gallium nitride in Fmm2, No. 42 (at 1.5 GPa) was studied in PET-MAD-S 1.6 (machine-learned potential) (remark: doubtful: it includes the strain energy of another functional's geometry), where its enthalpy relative to the P63/mmc phase equals -51.36 meV per atom.
Within PBE+D3(BJ), stishovite (SiO2) in P42/mnm (at 4 GPa) is found to have an enthalpy relative to the P63/mmc phase of -178.3 meV per atom.